DFT results

| crystal | system | theory | remark | ⁶⁷Zn C_Q [MHz] | electric-field-gradient (EFG) asymmetry η |
|---|---|---|---|---|---|
| amorphous InGaZnO4 (cooled at 270 K/ps) | Zn atom (bonded to 5 O; to 4 O without the defect; 2.40 Å from the defect) at interstitial H (charge -1; as a hydroxyl; nearest metals Zn at 2.4 Å, Zn at 2.5 Å, In at 2.7 Å, In at 2.8 Å and Ga at 3.2 Å) | DFT (r2SCAN) | such values missed their lab check; a learned potential made the glass; metals trap two of the electrons, and in HSE06 such forms are almost never as stable as charge +1 | 19.1 | 0.30 |